First-principles data

| crystal | system | method | remark | IR intensity per cell with the field normal to the surface [km/mol] |
|---|---|---|---|---|
| α-cristobalite SiO2(101) with 4.9 single silanols per nm² | band of the antisymmetric B-O stretch of OH bonded to B (one mode per cell) at the reacting site before the step B-O-H* + Hf(NMe2)4 → B-O-Hf(NMe2)3* + HNMe2 (earlier: BCl3 binds at O-H and loses Cl as HCl, then H2O replaces the grafted group's Cl with OH, releasing HCl (twice)), 1.6 nm² cell | PBEsol | not checked against measurements | 9.1 |